Computed values

Q: What does DD-PBE0 give for interstitial O in amorphous Ga-Zn oxide (Ga:Zn = 1:1) (at a site where it rests at charge 0 as a peroxide ion, with O bonded to Ga at 1.92 Å, Ga at 1.93 Å, and O bonded to Zn at 2.04 Å, Zn at 2.13 Å) (remark: a learned potential made the glass; not checked against measurements, and a related check on crystals missed; a single hole may be bound too weakly; one site in one model; may include the glass's own relaxation; includes a lasting rearrangement of the glass; a lower form of another sort isn't counted)?
A: The effective U of the defect is -1.20 eV.